Simulation summary

DFT-r2SCAN run on BaGa4O7 in No. 31 finished: effective e_33 along the optimum direction = 2.09 C/m2, longitudinal piezoelectric d constant maximised over direction = 30.0 pC/N, largest piezoelectric shear constant d = 24.7 pC/N, absolute value of the hydrostatic piezoelectric charge coefficient = 24.3 pC/N, maximum longitudinal piezoelectric voltage coefficient = 180 mV m/N, maximum thickness-mode electromechanical coupling coefficient k_t² = 36.0 %
r2SCAN+rVV10 and r2SCAN run on Hg3BeTe4 in I-42m finished: effective e_33 along the optimum direction = 0.17 C/m2, longitudinal piezoelectric d constant maximised over direction = 3.6 pC/N, largest piezoelectric shear constant d = 9.3 pC/N, absolute value of the hydrostatic piezoelectric charge coefficient = 0.0 pC/N, maximum longitudinal piezoelectric voltage coefficient = 20.8 mV m/N, maximum thickness-mode electromechanical coupling coefficient k_t² = 0.2 %
DFT-r2SCAN run on Sr5CaAl2O8F2 in No. 42 finished: effective e_33 along the optimum direction = 0.34 C/m2, longitudinal piezoelectric d constant maximised over direction = 2.6 pC/N, largest piezoelectric shear constant d = 4.1 pC/N, absolute value of the hydrostatic piezoelectric charge coefficient = 0.5 pC/N, maximum longitudinal piezoelectric voltage coefficient = 18.2 mV m/N, maximum thickness-mode electromechanical coupling coefficient k_t² = 0.5 %
DFT-r2SCAN run on wurtzite-derived β-copper gallium oxide finished: effective e_33 along the optimum direction = 1.36 C/m2, absolute value of the hydrostatic piezoelectric charge coefficient = 24.3 pC/N, maximum thickness-mode electromechanical coupling coefficient k_t² = 14.7 %, highest e_31,f under substrate clamping = 1.05 C/m2, max. energy harvesting FoM = 7.8 GPa
DFT-r2SCAN run on CuMg2InS4 in No. 121 finished: effective e_33 along the optimum direction = 0.31 C/m2, longitudinal piezoelectric d constant maximised over direction = 4.6 pC/N, largest piezoelectric shear constant d = 8.8 pC/N, absolute value of the hydrostatic piezoelectric charge coefficient = 0.0 pC/N, maximum longitudinal piezoelectric voltage coefficient = 63.4 mV m/N, maximum thickness-mode electromechanical coupling coefficient k_t² = 1.2 %
r2SCAN and HSE06 run on manganese(II) iodate in No. 4 finished: effective e_33 along the optimum direction = 1.17 C/m2, longitudinal piezoelectric d constant maximised over direction = 47.7 pC/N, largest piezoelectric shear constant d = 38.8 pC/N, absolute value of the hydrostatic piezoelectric charge coefficient = 39.7 pC/N, maximum longitudinal piezoelectric voltage coefficient = 525 mV m/N, maximum thickness-mode electromechanical coupling coefficient k_t² = 40.3 %
r2SCAN+rVV10 and r2SCAN run on Ag3NbTe2Se2 in No. 35 finished: effective e_33 along the optimum direction = 0.12 C/m2, longitudinal piezoelectric d constant maximised over direction = 6.5 pC/N, largest piezoelectric shear constant d = 14.3 pC/N, absolute value of the hydrostatic piezoelectric charge coefficient = 1.3 pC/N, maximum longitudinal piezoelectric voltage coefficient = 105 mV m/N, maximum thickness-mode electromechanical coupling coefficient k_t² = 0.6 %
DFT-r2SCAN run on CaHf(SO4)3 in No. 161 finished: effective e_33 along the optimum direction = 0.13 C/m2, absolute value of the hydrostatic piezoelectric charge coefficient = 1.0 pC/N, maximum thickness-mode electromechanical coupling coefficient k_t² = 0.3 %, k²_max (thickness-shear mode) = 0.4 %, highest e_31,f under substrate clamping = 0.10 C/m2, max. energy harvesting FoM = 0.17 GPa
DFT-r2SCAN run on CaO3 in No. 41 finished: effective e_33 along the optimum direction = 0.71 C/m2, longitudinal piezoelectric d constant maximised over direction = 13.0 pC/N, largest piezoelectric shear constant d = 19.1 pC/N, absolute value of the hydrostatic piezoelectric charge coefficient = 0.6 pC/N, maximum longitudinal piezoelectric voltage coefficient = 176 mV m/N, maximum thickness-mode electromechanical coupling coefficient k_t² = 6.9 %
r2SCAN and HSE06 run on Ca3Gd4O9 in No. 146 finished: effective e_33 along the optimum direction = 0.58 C/m2, longitudinal piezoelectric d constant maximised over direction = 11.3 pC/N, largest piezoelectric shear constant d = 23.4 pC/N, absolute value of the hydrostatic piezoelectric charge coefficient = 0.8 pC/N, maximum longitudinal piezoelectric voltage coefficient = 48.3 mV m/N, maximum thickness-mode electromechanical coupling coefficient k_t² = 0.9 %
DFT-r2SCAN run on lanthanum calcium oxyborate in No. 8 finished: effective e_33 along the optimum direction = 1.06 C/m2, longitudinal piezoelectric d constant maximised over direction = 9.8 pC/N, largest piezoelectric shear constant d = 18.9 pC/N, absolute value of the hydrostatic piezoelectric charge coefficient = 2.9 pC/N, maximum longitudinal piezoelectric voltage coefficient = 81.2 mV m/N, maximum thickness-mode electromechanical coupling coefficient k_t² = 5.8 %
DFT-r2SCAN run on CaBiO3 in No. 146 finished: effective e_33 along the optimum direction = 1.78 C/m2, longitudinal piezoelectric d constant maximised over direction = 19.8 pC/N, largest piezoelectric shear constant d = 19.6 pC/N, absolute value of the hydrostatic piezoelectric charge coefficient = 9.6 pC/N, maximum longitudinal piezoelectric voltage coefficient = 83.1 mV m/N, maximum thickness-mode electromechanical coupling coefficient k_t² = 10.4 %
r2SCAN+rVV10 and r2SCAN run on SrLaSbTe in No. 160 finished: effective e_33 along the optimum direction = 0.13 C/m2, longitudinal piezoelectric d constant maximised over direction = 1.4 pC/N, largest piezoelectric shear constant d = 2.8 pC/N, absolute value of the hydrostatic piezoelectric charge coefficient = 0.2 pC/N, maximum longitudinal piezoelectric voltage coefficient = 9.0 mV m/N, maximum thickness-mode electromechanical coupling coefficient k_t² = 0.1 %
r2SCAN+rVV10 and r2SCAN run on ordered Mg0.25Cd0.75Te in No. 215 finished: effective e_33 along the optimum direction = 0.13 C/m2, longitudinal piezoelectric d constant maximised over direction = 3.3 pC/N, largest piezoelectric shear constant d = 5.7 pC/N, absolute value of the hydrostatic piezoelectric charge coefficient = 0.0 pC/N, maximum longitudinal piezoelectric voltage coefficient = 39.2 mV m/N, maximum thickness-mode electromechanical coupling coefficient k_t² = 0.3 %
r2SCAN+U and HSE06 run on MgMn2SnO6 in No. 146 finished: effective e_33 along the optimum direction = 0.59 C/m2, longitudinal piezoelectric d constant maximised over direction = 3.6 pC/N, largest piezoelectric shear constant d = 7.4 pC/N, absolute value of the hydrostatic piezoelectric charge coefficient = 1.6 pC/N, maximum longitudinal piezoelectric voltage coefficient = 27.6 mV m/N, maximum thickness-mode electromechanical coupling coefficient k_t² = 0.9 %
DFT-r2SCAN run on monoclinic Ga2S3 in Cc finished: effective e_33 along the optimum direction = 0.20 C/m2, longitudinal piezoelectric d constant maximised over direction = 3.3 pC/N, largest piezoelectric shear constant d = 5.9 pC/N, absolute value of the hydrostatic piezoelectric charge coefficient = 1.3 pC/N, maximum longitudinal piezoelectric voltage coefficient = 43.4 mV m/N, maximum thickness-mode electromechanical coupling coefficient k_t² = 0.7 %
DFT-r2SCAN run on La2O2(SeO3) in No. 7 finished: effective e_33 along the optimum direction = 1.31 C/m2, longitudinal piezoelectric d constant maximised over direction = 15.9 pC/N, maximum longitudinal piezoelectric voltage coefficient = 84.8 mV m/N, highest e_31,f under substrate clamping = 0.93 C/m2
r2SCAN+U and HSE06 run on MgMn5O7F in No. 160 finished: effective e_33 along the optimum direction = 0.23 C/m2, longitudinal piezoelectric d constant maximised over direction = 2.9 pC/N, largest piezoelectric shear constant d = 5.9 pC/N, absolute value of the hydrostatic piezoelectric charge coefficient = 0.6 pC/N, maximum longitudinal piezoelectric voltage coefficient = 30.2 mV m/N, maximum thickness-mode electromechanical coupling coefficient k_t² = 0.3 %
r2SCAN+U and HSE06 run on MnAl2TiO6 in No. 146 finished: effective e_33 along the optimum direction = 1.11 C/m2, longitudinal piezoelectric d constant maximised over direction = 3.7 pC/N, largest piezoelectric shear constant d = 7.9 pC/N, absolute value of the hydrostatic piezoelectric charge coefficient = 3.0 pC/N, maximum longitudinal piezoelectric voltage coefficient = 26.8 mV m/N, maximum thickness-mode electromechanical coupling coefficient k_t² = 2.4 %
r2SCAN and HSE06 run on AgZn3(CO3)4 in No. 5 finished: effective e_33 along the optimum direction = 0.33 C/m2, longitudinal piezoelectric d constant maximised over direction = 2.7 pC/N, largest piezoelectric shear constant d = 5.3 pC/N, absolute value of the hydrostatic piezoelectric charge coefficient = 1.3 pC/N, maximum longitudinal piezoelectric voltage coefficient = 26.6 mV m/N, maximum thickness-mode electromechanical coupling coefficient k_t² = 0.5 %
r2SCAN+rVV10 and r2SCAN run on KP in P212121 finished: effective e_33 along the optimum direction = 0.09 C/m2, absolute value of the hydrostatic piezoelectric charge coefficient = 0.0 pC/N, maximum thickness-mode electromechanical coupling coefficient k_t² = 0.3 %, k²_max (thickness-shear mode) = 2.4 %, highest e_31,f under substrate clamping = 0.26 C/m2, max. energy harvesting FoM = 0.84 GPa
r2SCAN+U and HSE06 run on GaZrMoO6 in No. 102 finished: effective e_33 along the optimum direction = 2.07 C/m2, longitudinal piezoelectric d constant maximised over direction = 11.0 pC/N, largest piezoelectric shear constant d = 29.1 pC/N, absolute value of the hydrostatic piezoelectric charge coefficient = 1.1 pC/N, maximum longitudinal piezoelectric voltage coefficient = 11.6 mV m/N, maximum thickness-mode electromechanical coupling coefficient k_t² = 1.3 %
DFT-r2SCAN run on YAgSeS in P21 finished: effective e_33 along the optimum direction = 0.20 C/m2, longitudinal piezoelectric d constant maximised over direction = 2.3 pC/N, largest piezoelectric shear constant d = 8.8 pC/N, absolute value of the hydrostatic piezoelectric charge coefficient = 0.5 pC/N, maximum longitudinal piezoelectric voltage coefficient = 14.6 mV m/N, maximum thickness-mode electromechanical coupling coefficient k_t² = 0.2 %
DFT-r2SCAN run on tungsten trioxide in No. 19 finished: effective e_33 along the optimum direction = 0.07 C/m2, longitudinal piezoelectric d constant maximised over direction = 0.8 pC/N, largest piezoelectric shear constant d = 5.7 pC/N, absolute value of the hydrostatic piezoelectric charge coefficient = 0.0 pC/N, maximum longitudinal piezoelectric voltage coefficient = 2.9 mV m/N, maximum thickness-mode electromechanical coupling coefficient k_t² = 0.0 %